First-principles data

When a (100) slab of Al6AsSb5 (space group C2) (19.3 Å thin film) is calculated with TPSS (remark: doubtful: it includes the strain energy of another functional's geometry), the surface energy is 0.55 J/m^2.

When sulfur substituting for carbon (S(C)) in rocksalt TaC (1 in every 27 substituted) is calculated with r2SCAN+D3(BJ)-ATM (remark: doubtful: it includes the strain energy of another functional's geometry), the energy of substitution is 1.27 eV.

We ran r²SCAN on cobalt substituting for platinum (Co(Pt)) in Pt3Cu5 (space group R-3m) (1 in every 12 substituted) and found that its electronic DOS in a window of about ±0.4 eV centered on the Fermi energy is 0.472 states/eV per atom, its spin polarization ratio near the Fermi energy is -5.58 % and its largest atomic spin magnetic moment is 1.999 μ_B.

We ran HSE06 on MnHgSe2 (space group R-3m) and found that its electronic DOS in a window of about ±0.2 eV centered on the Fermi energy is 0.128 states/eV per atom, its spin polarization ratio near the Fermi energy is 99.81 % and its largest atomic spin magnetic moment is 3.734 μ_B.

We ran OFR2 on tin substituting for germanium (Sn(Ge)) (8-fold site) in Pd25Ge9 (space group P-3) (1 in every 9 substituted) (remark: doubtful: it includes the strain energy of another functional's geometry) and found that its energy of substitution is 0.21 eV.

We ran PBEsol on In5P4Sb (space group I-4) and found that its formation energy per atom is -0.18 eV per atom.

We ran r²SCAN on arsenic substituting for phosphorus (As(P)) in BaPt2P (space group I4_1/amd) (1 in every 8 substituted) and found that its energy of substitution is 0.53 eV.

When K2FeNiCl6 (space group C2) is calculated with PBEsol, the highest Γ-point phonon frequency of the simulation cell is 357.9 cm⁻¹ and the largest atomic spin magnetic moment is 3.453 μ_B.

We ran r²SCAN on IrNi6Cu (space group Fmmm) and found that its magnetic moment is 0.63 μB per atom.

We ran r2SCAN+rVV10 on a (110) slab of Ti2Ni (space group I4/mmm) (12.6 Å thin film) and found that its electronic DOS in a window of about ±0.2 eV centered on the Fermi energy is 0.908 states/eV per atom.

When a neutral Th interstitial in Rb2CaThSe4 (space group P2/m) (32-atom cell) is calculated with r²SCAN, the displacement d_max of the most displaced host atom is 3.044 Å.

When Cu2ZnGeS2TeSe (space group P1) is calculated with PBEsol, the energy of mixing ΔE_mix (reference states: Cu2ZnGeS2Te2 and Cu2ZnGeS2Se2, both in space group C2) is 7.230 meV/atom.

We ran HSE06 on a (001) slab of MgZrRh (space group Pnma) (16.3 Å thin film) and found that its E_vac − E_F is 3.44 eV.

We ran r2SCAN+SOC on strontium substituting for calcium (Sr(Ca)) in BaCa (space group R-3m) (1 in every 16 substituted) (remark: doubtful: it includes the strain energy of another functional's geometry) and found that its energy of substitution is -0.08 eV.

We ran r²SCAN on a (100) slab of MgTl2SiSe4 (space group I-42m) (7.9 Å thin film) and found that its surface energy is 0.19 J/m^2.

When AgSnCl3 (space group R-3) is calculated with LDA (remark: doubtful: it includes the strain energy of another functional's geometry), the formation energy per atom is -0.83 eV per atom.

We ran LDA on the (100) surface of TaCo2Ni (space group I-4m2) (9.0 Å film) (remark: doubtful: it includes the strain energy of another functional's geometry) and found that its surface energy is 3.30 J/m^2.

When beryllium substituting for nickel (Be(Ni)) in Ni2SiO4 spinel (25% Be-doped) is calculated with PBEsol+DMFT, the largest screened d-shell local moment in the paramagnetic phase is 1.876 μ_B and the max. d-shell μ_inst is 1.908 μ_B.

When a (001) slab of Mg4In4Sn (space group I4/mmm) (6.6 Å thin film) is calculated with r²SCAN, the E_vac − E_F is 4.04 eV.

We ran HSE06 on a (10-11) slab of Ag3Ga2 (space group R-3) (12.0 Å thin film) and found that its E_vac − E_F is 4.32 eV.

When Sr4S3 (space group R-3m) is calculated with r2SCAN+SOC, the calculated energy gap is 0.00 eV.

When La4YGa5 (space group P4/mmm) is calculated with PET-OMat-S (machine-learned potential), the volume is 26.1 Å^3/atom.

We ran HSE06 on lithium substituting for silver (Li(Ag)) (site 2 of 3) in Ag5Cu3 (space group P4/mmm) (1 in every 20 substituted) (remark: doubtful: it includes the strain energy of another functional's geometry) and found that its energy of substitution is -0.43 eV.

We ran r²SCAN on titanium substituting for tungsten (Ti(W)) in tetragonal WO3 (space group P4/nmm) (25% Ti-doped) and found that its unit-cell edge length a is 5.347 Å, its unit-cell parameter c is 3.895 Å, its mean dopant–neighbour distance over the 5 closest atoms is 1.911 Å and its change in cell volume per atom is -0.144 %.